Simulation summary

According to r²SCAN+rVV10, Bi$_{5}$Se$_{5}$S$_{2}$ (space group C2/m) has a cell volume per atom of 28.0 Å³ per atom.